Simulation summary

PET-OMat-S (machine-learned potential) run on TaIr3 (space group Pm-3m), on the lattice of ZrIr3 finished: incompressibility = 264 GPa
PET-OMat-S (machine-learned potential) run on Ga7AlBi8 (space group P-4m2) finished: incompressibility = 36 GPa